Relaxed structures from a DFT study of Al(CH3)2Cl adsorbed on Al-terminated Al3Ta(110) precovered with 15.1 F per nm²

They can include metastable forms and reference structures, such as a clean host or a free molecule. Learned potentials proposed many of the starting structures, and made any amorphous part.

A slab (Al66F21Ta18), relaxed in rev-vdW-DF2 with the first 48 atoms held:
105
Lattice="10.8783 0 0 -2.7196 12.8247 0 0 0 22.5" pbc="T T F"
Al 1.36 2.138 6
Al 4.079 2.138 6
Al 6.799 2.138 6
Al 9.518 2.138 6
Al -1.36 6.412 6
Al 1.36 6.412 6
Al 4.079 6.412 6
Al 6.799 6.412 6
Al -1.36 10.687 6
Al 1.36 10.687 6
Al 4.079 10.687 6
Al 6.799 10.687 6
Al 0 0 7.36
Ta 2.72 0 7.36
Al 5.439 0 7.36
Ta 8.159 0 7.36
Ta 0 4.275 7.36
Al 2.72 4.275 7.36
Ta 5.439 4.275 7.36
Al 8.159 4.275 7.36
Al 0 8.55 7.36
Ta 2.72 8.55 7.36
Al 5.439 8.55 7.36
Ta 8.159 8.55 7.36
Al 1.36 2.138 8.72
Al 4.079 2.138 8.72
Al 6.799 2.138 8.72
Al 9.518 2.138 8.72
Al -1.36 6.412 8.72
Al 1.36 6.412 8.72
Al 4.079 6.412 8.72
Al 6.799 6.412 8.72
Al -1.36 10.687 8.72
Al 1.36 10.687 8.72
Al 4.079 10.687 8.72
Al 6.799 10.687 8.72
Ta 0 0 10.079
Al 2.72 0 10.079
Ta 5.439 0 10.079
Al 8.159 0 10.079
Al 0 4.275 10.079
Ta 2.72 4.275 10.079
Al 5.439 4.275 10.079
Ta 8.159 4.275 10.079
Ta 0 8.55 10.079
Al 2.72 8.55 10.079
Ta 5.439 8.55 10.079
Al 8.159 8.55 10.079
Al 6.809 2.157 11.443
Al -1.386 10.697 11.447
Al 1.349 2.121 11.463
Al 4.083 2.11 11.527
Al 9.521 2.15 11.465
Al -1.349 6.411 11.457
Al 1.352 6.43 11.455
Al 4.065 6.421 11.497
Al 6.812 6.412 11.457
Al 1.346 10.677 11.482
Al 4.038 10.671 11.484
Al 6.738 10.672 11.455
Ta 5.488 4.287 12.66
Ta 5.477 12.798 12.745
Ta -0.075 4.277 12.751
Al 2.549 4.279 12.819
Al 8.147 4.279 12.791
Ta 2.713 8.511 12.797
Al 0.004 8.634 12.833
Ta 8.186 8.59 12.759
Al -2.654 12.768 12.811
Ta 0.012 12.81 12.803
Al 2.672 12.753 12.821
Al 5.356 8.477 12.869
F 3.778 4.256 14.091
F 6.538 0.865 14.198
Al 1.207 2.202 14.238
Al 1.19 6.352 14.234
Al 4.239 10.672 14.225
Al 6.891 10.8 14.194
F 8.911 7.336 14.344
F 6.481 7.732 14.29
Al -1.287 10.7 14.276
F 8.992 1.175 14.367
Al 6.379 2.685 14.523
Al 6.342 5.885 14.573
F 1.789 9.657 14.567
Al 9.528 2.851 14.917
Al 9.507 5.689 14.923
Al 3.609 1.213 15.036
Al 1.269 11.332 14.986
Al 3.58 7.423 15.23
F 5.608 10.254 15.41
F 8.179 11.101 15.46
F 3.11 11.377 15.457
F 5.027 2.196 15.636
F 2.412 6.094 15.608
F 0.007 1.942 15.682
F 2.443 2.4 15.665
F 7.762 2.776 15.659
F 7.744 5.751 15.684
F 5.001 6.335 15.69
F -0.032 6.634 15.666
F -0.178 10.534 15.771
F 9.71 4.272 16.095
F 1.144 12.731 16.253
F 3.581 8.496 16.515

A slab (Al66F21Ta18), relaxed in rev-vdW-DF2 with the first 48 atoms held:
105
Lattice="10.8783 0 0 -2.7196 12.8247 0 0 0 22.5" pbc="T T F"
Al 1.36 2.138 6
Al 4.079 2.138 6
Al 6.799 2.138 6
Al 9.518 2.138 6
Al -1.36 6.412 6
Al 1.36 6.412 6
Al 4.079 6.412 6
Al 6.799 6.412 6
Al -1.36 10.687 6
Al 1.36 10.687 6
Al 4.079 10.687 6
Al 6.799 10.687 6
Al 0 0 7.36
Ta 2.72 0 7.36
Al 5.439 0 7.36
Ta 8.159 0 7.36
Ta 0 4.275 7.36
Al 2.72 4.275 7.36
Ta 5.439 4.275 7.36
Al 8.159 4.275 7.36
Al 0 8.55 7.36
Ta 2.72 8.55 7.36
Al 5.439 8.55 7.36
Ta 8.159 8.55 7.36
Al 1.36 2.138 8.72
Al 4.079 2.138 8.72
Al 6.799 2.138 8.72
Al 9.518 2.138 8.72
Al -1.36 6.412 8.72
Al 1.36 6.412 8.72
Al 4.079 6.412 8.72
Al 6.799 6.412 8.72
Al -1.36 10.687 8.72
Al 1.36 10.687 8.72
Al 4.079 10.687 8.72
Al 6.799 10.687 8.72
Ta 0 0 10.079
Al 2.72 0 10.079
Ta 5.439 0 10.079
Al 8.159 0 10.079
Al 0 4.275 10.079
Ta 2.72 4.275 10.079
Al 5.439 4.275 10.079
Ta 8.159 4.275 10.079
Ta 0 8.55 10.079
Al 2.72 8.55 10.079
Ta 5.439 8.55 10.079
Al 8.159 8.55 10.079
Al 6.798 2.138 11.448
Al 1.337 6.395 11.424
Al 1.368 10.668 11.446
Al 1.365 2.112 11.475
Al 4.098 2.096 11.454
Al 9.507 2.164 11.516
Al 4.062 6.358 11.497
Al -1.372 10.684 11.483
Al 6.795 10.721 11.478
Al 6.805 6.414 11.575
Al 9.495 6.446 11.561
Al 4.085 10.685 11.629
Ta 8.176 0.081 12.707
Ta 5.45 4.216 12.717
Ta 0 4.293 12.706
Ta 8.176 8.621 12.684
Ta -0.036 12.767 12.734
Al 2.708 4.197 12.812
Al 0.044 8.462 12.801
Ta 2.694 8.462 12.78
Al 5.335 8.464 12.829
Al 10.846 0.002 12.854
Al 8.158 4.26 12.92
Al 2.734 12.741 12.932
F 6.598 8.929 14.086
Al 3.861 1.998 14.212
Al 6.69 2.161 14.204
Al 1.289 6.339 14.171
Al 1.272 10.708 14.202
F 0.521 2.865 14.309
F -1.787 9.341 14.435
F 4.601 5.179 14.643
Al -1.365 11.192 14.832
Al 6.104 11.415 14.828
Al 3.872 6.916 14.932
Al 1.291 1.331 14.955
Al 3.557 9.573 15.043
Al 9.044 1.165 15.08
Al -1.11 5.303 15.051
Al 6.54 5.439 15.082
F 8.187 6.225 15.254
F 5.281 1.78 15.358
F -0.055 6.744 15.417
F 5.667 6.999 15.488
F 7.773 11.044 15.471
F 2.456 6.017 15.611
F 0.066 10.395 15.608
F 2.527 10.894 15.64
F 2.675 2.263 15.652
F 7.864 2.352 15.658
F 5.09 10.238 15.716
F -0.296 1.421 15.939
F -1.175 12.625 15.996
F 3.602 8.235 16.25
F 5.927 12.629 16.222
F 9.831 4.338 16.409
F 6.444 4.544 16.483

A slab (Al66F21Ta18), relaxed in rev-vdW-DF2 with the first 48 atoms held:
105
Lattice="10.8783 0 0 -2.7196 12.8247 0 0 0 22.5" pbc="T T F"
Al 1.36 2.138 6
Al 4.079 2.138 6
Al 6.799 2.138 6
Al 9.518 2.138 6
Al -1.36 6.412 6
Al 1.36 6.412 6
Al 4.079 6.412 6
Al 6.799 6.412 6
Al -1.36 10.687 6
Al 1.36 10.687 6
Al 4.079 10.687 6
Al 6.799 10.687 6
Al 0 0 7.36
Ta 2.72 0 7.36
Al 5.439 0 7.36
Ta 8.159 0 7.36
Ta 0 4.275 7.36
Al 2.72 4.275 7.36
Ta 5.439 4.275 7.36
Al 8.159 4.275 7.36
Al 0 8.55 7.36
Ta 2.72 8.55 7.36
Al 5.439 8.55 7.36
Ta 8.159 8.55 7.36
Al 1.36 2.138 8.72
Al 4.079 2.138 8.72
Al 6.799 2.138 8.72
Al 9.518 2.138 8.72
Al -1.36 6.412 8.72
Al 1.36 6.412 8.72
Al 4.079 6.412 8.72
Al 6.799 6.412 8.72
Al -1.36 10.687 8.72
Al 1.36 10.687 8.72
Al 4.079 10.687 8.72
Al 6.799 10.687 8.72
Ta 0 0 10.079
Al 2.72 0 10.079
Ta 5.439 0 10.079
Al 8.159 0 10.079
Al 0 4.275 10.079
Ta 2.72 4.275 10.079
Al 5.439 4.275 10.079
Ta 8.159 4.275 10.079
Ta 0 8.55 10.079
Al 2.72 8.55 10.079
Ta 5.439 8.55 10.079
Al 8.159 8.55 10.079
Al 1.34 2.121 11.437
Al 1.34 6.416 11.424
Al -1.362 10.697 11.418
Al 4.082 2.089 11.502
Al 6.815 2.118 11.455
Al 4.065 6.387 11.527
Al 6.79 6.44 11.518
Al 9.504 6.453 11.514
Al 1.355 10.637 11.497
Al 6.775 10.712 11.484
Al 9.497 2.109 11.551
Al 4.08 10.662 11.612
Ta 5.482 4.233 12.669
Ta 8.164 8.673 12.699
Ta 5.48 12.807 12.743
Ta -0.115 4.27 12.769
Al 2.509 4.301 12.809
Al 8.112 4.329 12.788
Ta 2.71 8.429 12.788
Al -0.042 8.515 12.832
Al -2.666 12.727 12.76
Al 2.651 12.71 12.793
Ta 0.008 12.799 12.805
Al 5.449 8.398 13.007
F 3.709 4.022 14.076
F 6.597 0.641 14.215
Al 1.158 2.086 14.164
Al 1.023 6.339 14.201
Al -1.337 10.645 14.234
Al 6.461 2.527 14.394
Al 6.77 10.497 14.395
F 8.395 7.301 14.469
F 1.835 9.599 14.702
F 6.005 12.198 14.661
Al 6.17 5.668 14.756
F 5.828 7.456 14.798
Al 9.681 3.095 14.913
Al 3.602 1.252 15.006
Al 9.276 5.809 14.95
Al 3.767 9.732 15.012
Al 1.202 11.382 14.969
Al 3.576 6.989 15.056
F 8.013 2.432 15.377
F -0.206 1.75 15.53
F 8.139 10.968 15.489
F 5.102 2.126 15.58
F -0.256 6.78 15.598
F 5.444 10.053 15.627
F 3.056 11.259 15.649
F 2.333 2.315 15.674
F 2.157 6.078 15.675
F -0.2 10.52 15.745
F 7.564 5.576 15.867
F 4.665 5.754 15.862
F 9.653 4.367 16.178
F 1.106 12.763 16.242
F 3.603 8.382 16.262

A slab (Al66F21Ta18), relaxed in rev-vdW-DF2 with the first 48 atoms held:
105
Lattice="10.8783 0 0 -2.7196 12.8247 0 0 0 22.5" pbc="T T F"
Al 1.36 2.138 6
Al 4.079 2.138 6
Al 6.799 2.138 6
Al 9.518 2.138 6
Al -1.36 6.412 6
Al 1.36 6.412 6
Al 4.079 6.412 6
Al 6.799 6.412 6
Al -1.36 10.687 6
Al 1.36 10.687 6
Al 4.079 10.687 6
Al 6.799 10.687 6
Al 0 0 7.36
Ta 2.72 0 7.36
Al 5.439 0 7.36
Ta 8.159 0 7.36
Ta 0 4.275 7.36
Al 2.72 4.275 7.36
Ta 5.439 4.275 7.36
Al 8.159 4.275 7.36
Al 0 8.55 7.36
Ta 2.72 8.55 7.36
Al 5.439 8.55 7.36
Ta 8.159 8.55 7.36
Al 1.36 2.138 8.72
Al 4.079 2.138 8.72
Al 6.799 2.138 8.72
Al 9.518 2.138 8.72
Al -1.36 6.412 8.72
Al 1.36 6.412 8.72
Al 4.079 6.412 8.72
Al 6.799 6.412 8.72
Al -1.36 10.687 8.72
Al 1.36 10.687 8.72
Al 4.079 10.687 8.72
Al 6.799 10.687 8.72
Ta 0 0 10.079
Al 2.72 0 10.079
Ta 5.439 0 10.079
Al 8.159 0 10.079
Al 0 4.275 10.079
Ta 2.72 4.275 10.079
Al 5.439 4.275 10.079
Ta 8.159 4.275 10.079
Ta 0 8.55 10.079
Al 2.72 8.55 10.079
Ta 5.439 8.55 10.079
Al 8.159 8.55 10.079
Al 6.79 2.132 11.443
Al 1.328 6.398 11.438
Al 4.062 6.386 11.43
Al 1.366 10.675 11.437
Al 1.365 2.111 11.479
Al 4.081 2.104 11.477
Al 9.508 2.157 11.518
Al 6.807 6.4 11.548
Al -1.387 10.682 11.48
Al 6.786 10.706 11.503
Al 9.496 6.45 11.569
Al 4.085 10.674 11.634
Ta 8.172 0.075 12.701
Ta 5.461 4.225 12.708
Ta -0.005 4.295 12.713
Ta 8.151 8.605 12.688
Ta -0.045 12.757 12.732
Al 5.303 8.377 12.844
Al 0.013 8.543 12.778
Ta 2.659 8.473 12.767
Al 10.841 0.003 12.85
Al 8.165 4.232 12.879
Al 2.704 4.251 12.889
Al 2.735 12.718 12.92
F 6.58 8.66 14.131
Al 3.867 1.941 14.212
Al 6.671 2.153 14.181
Al 1.099 6.405 14.182
Al 1.263 10.716 14.204
F 0.515 2.848 14.307
F 3.902 5.15 14.25
F -1.83 9.336 14.449
Al -1.378 11.179 14.832
Al 6.094 11.448 14.829
Al 3.658 6.922 14.911
Al 1.29 1.317 14.953
Al 3.574 9.592 15.002
Al 9.042 1.185 15.064
Al 6.46 5.205 15.102
Al 9.69 5.242 15.073
F 5.291 1.69 15.34
F 8.047 6.026 15.391
F -0.283 6.789 15.392
F 5.368 6.633 15.477
F 7.753 11.051 15.469
F 2.68 2.254 15.64
F 7.863 2.381 15.629
F 0.058 10.383 15.604
F 2.54 10.906 15.62
F 2.212 6.164 15.684
F 5.12 10.221 15.681
F -0.299 1.408 15.936
F -1.179 12.612 15.997
F 3.587 8.271 16.223
F 5.903 12.655 16.218
F 9.86 4.276 16.423
F 6.152 4.33 16.49

A slab (Al67C2ClF21H6Ta18), relaxed in rev-vdW-DF2 with the first 48 atoms held:
115
Lattice="10.8783 0 0 -2.7196 12.8247 0 0 0 27.5" pbc="T T F"
Al 1.36 2.138 6
Al 4.079 2.138 6
Al 6.799 2.138 6
Al 9.518 2.138 6
Al -1.36 6.412 6
Al 1.36 6.412 6
Al 4.079 6.412 6
Al 6.799 6.412 6
Al -1.36 10.687 6
Al 1.36 10.687 6
Al 4.079 10.687 6
Al 6.799 10.687 6
Al 0 0 7.36
Ta 2.72 0 7.36
Al 5.439 0 7.36
Ta 8.159 0 7.36
Ta 0 4.275 7.36
Al 2.72 4.275 7.36
Ta 5.439 4.275 7.36
Al 8.159 4.275 7.36
Al 0 8.55 7.36
Ta 2.72 8.55 7.36
Al 5.439 8.55 7.36
Ta 8.159 8.55 7.36
Al 1.36 2.138 8.72
Al 4.079 2.138 8.72
Al 6.799 2.138 8.72
Al 9.518 2.138 8.72
Al -1.36 6.412 8.72
Al 1.36 6.412 8.72
Al 4.079 6.412 8.72
Al 6.799 6.412 8.72
Al -1.36 10.687 8.72
Al 1.36 10.687 8.72
Al 4.079 10.687 8.72
Al 6.799 10.687 8.72
Ta 0 0 10.079
Al 2.72 0 10.079
Ta 5.439 0 10.079
Al 8.159 0 10.079
Al 0 4.275 10.079
Ta 2.72 4.275 10.079
Al 5.439 4.275 10.079
Ta 8.159 4.275 10.079
Ta 0 8.55 10.079
Al 2.72 8.55 10.079
Ta 5.439 8.55 10.079
Al 8.159 8.55 10.079
Al 6.804 2.129 11.422
Al 1.32 6.429 11.411
Al 1.337 10.675 11.421
Al 1.373 2.143 11.503
Al 4.1 2.111 11.492
Al 9.532 2.176 11.513
Al 4.082 6.386 11.533
Al -1.391 10.675 11.487
Al 6.813 10.73 11.533
Al 6.798 6.393 11.554
Al 9.491 6.449 11.57
Al 4.091 10.703 11.568
Ta 8.202 0.081 12.717
Ta 5.428 4.18 12.705
Ta -0.004 4.349 12.733
Ta 8.145 8.592 12.706
Ta -0.029 12.749 12.708
Ta 2.638 8.548 12.789
Al 5.286 8.498 12.824
Al -0.005 8.59 12.768
Al 0.011 0.202 12.924
Al 8.146 4.164 12.859
Al 2.747 4.476 12.861
Al 2.779 12.661 12.908
Al 6.631 2.079 14.13
Al 1.141 6.452 14.15
F 6.534 8.617 14.137
Al 1.249 10.773 14.23
F 3.018 1.344 14.336
F -1.94 9.265 14.546
Al -1.48 11.071 14.529
Al 4.066 2.765 14.637
F 0.89 3.124 14.599
Al 9.551 5.536 14.815
Al 3.598 7.148 14.899
Al 6.186 11.557 14.887
Al 9.07 1.322 15.025
Al 6.308 5.261 14.995
Al 3.597 9.778 14.988
F 7.922 6.298 15.075
F -0.24 6.859 15.42
F 5.33 1.755 15.452
F 5.154 6.589 15.542
F 7.863 11.182 15.536
F 7.792 2.431 15.557
F 2.343 6.09 15.615
F -0.081 10.615 15.581
F 5.152 10.351 15.718
F 2.482 10.975 15.69
F 2.989 3.133 16.036
F 10.305 1.994 16.091
Al 1.251 2.442 16.18
F 3.547 8.442 16.226
F 6.045 12.794 16.236
F 9.46 4.628 16.349
F 1.653 0.859 16.549
F 6.49 4.583 16.528
Cl 0.951 3.759 17.968
Al 9.534 4.42 18.172
H -0.551 6.862 18.349
H 8.931 1.918 18.43
H 7.483 2.952 18.418
C 8.522 2.878 18.776
C -1.257 6.222 18.901
H 8.631 6.704 18.853
H 8.493 2.846 19.877
H -0.951 6.225 19.958

A slab (Al67C2ClF21H6Ta18), relaxed in rev-vdW-DF2 with the first 48 atoms held:
115
Lattice="10.8783 0 0 -2.7196 12.8247 0 0 0 27.5" pbc="T T F"
Al 1.36 2.138 6
Al 4.079 2.138 6
Al 6.799 2.138 6
Al 9.518 2.138 6
Al -1.36 6.412 6
Al 1.36 6.412 6
Al 4.079 6.412 6
Al 6.799 6.412 6
Al -1.36 10.687 6
Al 1.36 10.687 6
Al 4.079 10.687 6
Al 6.799 10.687 6
Al 0 0 7.36
Ta 2.72 0 7.36
Al 5.439 0 7.36
Ta 8.159 0 7.36
Ta 0 4.275 7.36
Al 2.72 4.275 7.36
Ta 5.439 4.275 7.36
Al 8.159 4.275 7.36
Al 0 8.55 7.36
Ta 2.72 8.55 7.36
Al 5.439 8.55 7.36
Ta 8.159 8.55 7.36
Al 1.36 2.138 8.72
Al 4.079 2.138 8.72
Al 6.799 2.138 8.72
Al 9.518 2.138 8.72
Al -1.36 6.412 8.72
Al 1.36 6.412 8.72
Al 4.079 6.412 8.72
Al 6.799 6.412 8.72
Al -1.36 10.687 8.72
Al 1.36 10.687 8.72
Al 4.079 10.687 8.72
Al 6.799 10.687 8.72
Ta 0 0 10.079
Al 2.72 0 10.079
Ta 5.439 0 10.079
Al 8.159 0 10.079
Al 0 4.275 10.079
Ta 2.72 4.275 10.079
Al 5.439 4.275 10.079
Ta 8.159 4.275 10.079
Ta 0 8.55 10.079
Al 2.72 8.55 10.079
Ta 5.439 8.55 10.079
Al 8.159 8.55 10.079
Al 6.83 2.122 11.442
Al 1.35 6.399 11.421
Al 1.376 10.666 11.438
Al 1.4 2.141 11.509
Al 4.124 2.108 11.452
Al 9.536 2.168 11.536
Al 4.074 6.353 11.488
Al 9.509 6.435 11.542
Al -1.372 10.708 11.498
Al 6.806 10.704 11.52
Al 6.831 6.401 11.591
Al 4.1 10.68 11.61
Ta 8.228 0.046 12.717
Ta 5.481 4.209 12.722
Ta 0.024 4.333 12.715
Ta 8.137 8.618 12.709
Ta 0.058 12.785 12.673
Al 2.734 4.199 12.808
Al 5.395 8.398 12.762
Ta 2.726 8.465 12.759
Al 0.056 0.169 12.903
Al 8.18 4.171 12.921
Al 0.093 8.544 12.869
Al 2.783 12.738 12.889
Al 3.775 1.976 14.185
Al 6.648 2.119 14.214
Al 1.395 6.359 14.165
F -1.193 8.717 14.158
Al 1.273 10.77 14.201
F 7.244 9.401 14.482
F 0.504 3.025 14.616
F 4.714 5.213 14.699
Al 6.587 11.123 14.723
Al -1.108 5.511 14.833
Al 3.935 6.975 14.893
Al 6.616 5.566 14.957
Al 3.64 9.641 14.952
Al -0.999 12.07 14.98
Al 8.945 0.973 15.127
F 8.253 6.455 15.109
F 5.21 1.741 15.332
F 5.755 7.135 15.373
F 0.058 6.716 15.499
F 5.198 10.243 15.549
F 8.317 11.32 15.484
F 2.558 6.035 15.623
F 2.581 10.919 15.6
F 7.734 2.152 15.74
F 2.8 2.602 15.65
F 0.045 10.774 15.681
Al 1.089 2.209 16.029
F 10.249 1.634 16.2
F 3.677 8.305 16.194
F 6.175 12.357 16.178
F 1.591 0.5 16.339
F 9.616 4.54 16.347
F 6.727 4.776 16.438
Cl 1.082 3.38 17.904
Al 9.737 4.365 18.157
H 0.047 6.639 18.312
H 8.877 1.953 18.506
H 7.549 3.133 18.477
C 8.578 2.961 18.829
H 9.228 6.773 18.818
C -0.754 6.132 18.871
H 8.561 2.964 19.93
H -0.451 6.091 19.929

A slab (Al67C2ClF21H6Ta18), relaxed in rev-vdW-DF2 with the first 48 atoms held:
115
Lattice="10.8783 0 0 -2.7196 12.8247 0 0 0 27.5" pbc="T T F"
Al 1.36 2.138 6
Al 4.079 2.138 6
Al 6.799 2.138 6
Al 9.518 2.138 6
Al -1.36 6.412 6
Al 1.36 6.412 6
Al 4.079 6.412 6
Al 6.799 6.412 6
Al -1.36 10.687 6
Al 1.36 10.687 6
Al 4.079 10.687 6
Al 6.799 10.687 6
Al 0 0 7.36
Ta 2.72 0 7.36
Al 5.439 0 7.36
Ta 8.159 0 7.36
Ta 0 4.275 7.36
Al 2.72 4.275 7.36
Ta 5.439 4.275 7.36
Al 8.159 4.275 7.36
Al 0 8.55 7.36
Ta 2.72 8.55 7.36
Al 5.439 8.55 7.36
Ta 8.159 8.55 7.36
Al 1.36 2.138 8.72
Al 4.079 2.138 8.72
Al 6.799 2.138 8.72
Al 9.518 2.138 8.72
Al -1.36 6.412 8.72
Al 1.36 6.412 8.72
Al 4.079 6.412 8.72
Al 6.799 6.412 8.72
Al -1.36 10.687 8.72
Al 1.36 10.687 8.72
Al 4.079 10.687 8.72
Al 6.799 10.687 8.72
Ta 0 0 10.079
Al 2.72 0 10.079
Ta 5.439 0 10.079
Al 8.159 0 10.079
Al 0 4.275 10.079
Ta 2.72 4.275 10.079
Al 5.439 4.275 10.079
Ta 8.159 4.275 10.079
Ta 0 8.55 10.079
Al 2.72 8.55 10.079
Ta 5.439 8.55 10.079
Al 8.159 8.55 10.079
Al 4.098 2.098 11.446
Al 6.798 2.137 11.448
Al 1.337 6.396 11.419
Al 1.37 10.669 11.447
Al 1.365 2.114 11.476
Al 9.509 2.162 11.516
Al 4.061 6.356 11.501
Al -1.373 10.688 11.478
Al 6.796 10.719 11.479
Al 6.806 6.413 11.574
Al 9.496 6.448 11.566
Al 4.087 10.68 11.633
Ta 8.179 0.077 12.706
Ta 5.447 4.216 12.718
Ta -0.001 4.292 12.703
Ta 8.175 8.621 12.68
Ta -0.034 12.772 12.738
Al 2.709 4.211 12.809
Al 5.334 8.439 12.842
Al 0.044 8.484 12.8
Ta 2.691 8.464 12.779
Al 10.849 0.007 12.854
Al 8.158 4.253 12.916
Al 2.739 12.742 12.927
Al 1.27 6.357 14.146
F 6.605 8.928 14.09
Al 3.873 2.005 14.187
Al 6.703 2.16 14.203
Al 1.282 10.714 14.206
F 0.552 2.89 14.325
F -1.756 9.347 14.416
F 4.6 5.164 14.693
Al -1.347 11.206 14.832
Al 6.116 11.396 14.82
Al 1.31 1.344 14.953
Al -1.12 5.325 15.034
Al 3.866 6.885 15.009
Al 3.562 9.562 15.042
Al 9.051 1.146 15.077
Al 6.547 5.454 15.069
F 8.186 6.261 15.218
F 5.286 1.781 15.347
F -0.077 6.776 15.386
F 5.673 7.002 15.504
F 7.792 11.038 15.462
F 2.398 6.004 15.58
F 0.076 10.407 15.616
F 2.542 10.896 15.637
F 2.703 2.286 15.667
F 7.874 2.33 15.661
F 5.099 10.223 15.71
F -0.289 1.423 15.925
F -1.16 12.641 16.003
F 5.946 12.61 16.219
F 3.583 8.237 16.264
F 9.83 4.377 16.406
F 6.544 4.502 16.434
H 0.892 3.656 17.815
H 5.781 2.597 18.027
H 4.622 1.235 18.122
Cl 3.944 5.563 18.231
Al 3.405 3.486 18.384
H 1.278 2.044 18.481
C 4.88 2.224 18.533
C 1.5 3.12 18.559
H 1.141 3.454 19.547
H 5.135 2.076 19.596

A slab (Al66F21Ta18), relaxed in rev-vdW-DF2 with the first 48 atoms held:
105
Lattice="10.8783 0 0 -2.7196 12.8247 0 0 0 27.5" pbc="T T F"
Al 1.36 2.138 6
Al 4.079 2.138 6
Al 6.799 2.138 6
Al 9.518 2.138 6
Al -1.36 6.412 6
Al 1.36 6.412 6
Al 4.079 6.412 6
Al 6.799 6.412 6
Al -1.36 10.687 6
Al 1.36 10.687 6
Al 4.079 10.687 6
Al 6.799 10.687 6
Al 0 0 7.36
Ta 2.72 0 7.36
Al 5.439 0 7.36
Ta 8.159 0 7.36
Ta 0 4.275 7.36
Al 2.72 4.275 7.36
Ta 5.439 4.275 7.36
Al 8.159 4.275 7.36
Al 0 8.55 7.36
Ta 2.72 8.55 7.36
Al 5.439 8.55 7.36
Ta 8.159 8.55 7.36
Al 1.36 2.138 8.72
Al 4.079 2.138 8.72
Al 6.799 2.138 8.72
Al 9.518 2.138 8.72
Al -1.36 6.412 8.72
Al 1.36 6.412 8.72
Al 4.079 6.412 8.72
Al 6.799 6.412 8.72
Al -1.36 10.687 8.72
Al 1.36 10.687 8.72
Al 4.079 10.687 8.72
Al 6.799 10.687 8.72
Ta 0 0 10.079
Al 2.72 0 10.079
Ta 5.439 0 10.079
Al 8.159 0 10.079
Al 0 4.275 10.079
Ta 2.72 4.275 10.079
Al 5.439 4.275 10.079
Ta 8.159 4.275 10.079
Ta 0 8.55 10.079
Al 2.72 8.55 10.079
Ta 5.439 8.55 10.079
Al 8.159 8.55 10.079
Al 4.113 2.106 11.445
Al 1.356 6.403 11.425
Al 1.366 10.674 11.441
Al 1.378 2.135 11.472
Al 6.82 2.126 11.455
Al 9.521 2.169 11.538
Al 4.077 6.359 11.501
Al 9.504 6.432 11.505
Al -1.369 10.694 11.502
Al 6.807 10.708 11.469
Al 6.803 6.41 11.582
Al 4.085 10.688 11.617
Ta 8.158 8.577 12.627
Ta 8.207 0.04 12.705
Ta 5.482 4.201 12.724
Ta 0.023 4.327 12.693
Al -0.003 0.058 12.845
Al 2.742 4.234 12.799
Ta 2.716 8.476 12.787
Al 5.387 8.476 12.824
Ta -0.008 12.807 12.751
Al 8.192 4.25 12.932
Al 0.054 8.462 12.889
Al 2.759 12.756 12.909
Al 3.941 2.05 14.197
Al 6.761 2.114 14.239
Al 1.369 6.333 14.189
F -1.311 8.63 14.169
F 6.707 9.166 14.171
Al 1.325 10.695 14.172
F 0.606 2.99 14.339
F 4.703 5.195 14.662
Al 6.378 11.148 14.687
Al 3.951 6.93 14.909
Al -1.099 11.587 14.89
Al 1.35 1.492 14.975
Al 9.082 0.983 15.086
Al -1.055 5.296 15.063
Al 6.621 5.463 15.061
Al 3.591 9.586 15.055
F 8.264 6.247 15.252
F 8.159 10.867 15.269
F 5.327 1.751 15.367
F 5.77 7.052 15.419
F 0.062 6.671 15.483
F 2.764 2.4 15.631
F 2.561 6.003 15.606
F 0.022 10.382 15.56
F 7.903 2.155 15.725
F 5.121 10.269 15.672
F 2.521 10.877 15.659
F -0.278 1.483 15.877
F 1.636 0.019 16.164
F 3.688 8.232 16.245
F 6.303 12.363 16.15
F 9.84 4.303 16.402
F 6.546 4.56 16.46
